Simulation summary

compound, system, method, remark, binding energy Eb of the tungsten 4f7/2 level with respect to the Fermi energy after calibration to one experimental line [eV], W 4f7/2 BE shift from the substrate signal [eV]
clean W(110), "surface W atom (bonded to 10 W, and to O of the adsorbate; 0.3 Å above the adsorbate-free surface's top heavy atom) beside the adsorbed product of the step MoOCl4 → MoOCl3* + Cl*, adsorbate coverage of 0.88 per nm²", PBEsol ΔSCF on r2SCAN+rVV10 geometries, "its lab check passed, but had no case like this; not fully relaxed in its magnetic state; the product may have lower forms", 31.72, 0.32